At the DFT-PBEsol level, the Ti-Au-Al compound TiAuAl in I4mm, tetragonal shows a calculated bandgap energy of 0.00 eV.

According to HSE03, the (010) surface plane of Ru-Pt-Ni compound Ru₃Pt₂Ni in Cm, monoclinic (5.4 Å slab) has a calculated bandgap energy of 0.00 eV.